Simulation summary

With WC, we obtain for Be4TeO3 in P-43m (remark: doubtful: it includes the strain energy of another functional's geometry) an energy of mixing from BeTe and BeO in the F-43m structure of 708.9 meV/atom.